Calculated properties

Crystal  Symmetry  System  Functional  Remark  Result
InGaZnO4  P2/m  Sn on In's site next to a vacancy of O, with its cations ordered, on the In site with 6 O neighbours at a mean 2.19 Å and the O site with 1 Ga + 3 In neighbours at a mean 2.15 Å, net spin 0 μB at charge +3 and 1 μB at charge +2, in a metastable form at charge +2  r2SCAN + one-dimensional multiphonon theory with HSE06 coupling  one charge is never the lowest (negative U); the pair isn't bound at some charges; one vibration describes it poorly; from an extrapolated curve; near or past the s-wave limit, so it only shows fast capture; such values missed their lab check badly, and real capture can be far faster  σn(T = 300 K) for direct multiphonon capture of an electron at a defect of charge +3 1.3e-12 cm²
hydroxylated (-111)-oriented monoclinic HfO2 surface with 2.3 × 10¹⁴ terminal and 2.3 × 10¹⁴ bridging OH per cm²  -  band of the O-H stretch of hydrogen-bonded OH bonded to two Hf (2 modes per cell) at the reacting site before the step O-H* + HfBr4 → O-HfBr3* + HBr, 1.3 nm² cell  rev-vdW-DF2  -  mean bond distance of the stretching bonds 1.012 Å
amorphous SiO2 with 4.1 OH per nm²  -  etch step (*O)3Si(OH) + H2O(g) → (*O)2Si(OH)2 + *OH (H2O breaking the Si-O back bond), at a site where one Si atom starts bonded to O at 1.59, O at 1.61, O at 1.64, O at 1.65 Å, 1.45 nm² cell  transition-state theory on HSE06-D3(BJ)//r2SCAN+rVV10  r2SCAN+rVV10 missed its lab check on barriers; a higher saddle may lie on the way; one patch of a glass that a learned potential made; one site of one small amorphous model; the surface is metastable, as it has a lower form  log10 of the rate per empty site in s⁻¹ for gas-phase reactant at 1 Torr crossing the barrier at 250 °C -8.1; log10 of the rate per empty site in s⁻¹ for gas-phase reactant at 1 Torr crossing the barrier at 600 °C -4.2; log10(k/s⁻¹) from the adsorbed state at 25 °C -15.7; log10(k/s⁻¹) from the adsorbed state at 250 °C -3.6; log10(k/s⁻¹) from the adsorbed state at 600 °C 2.8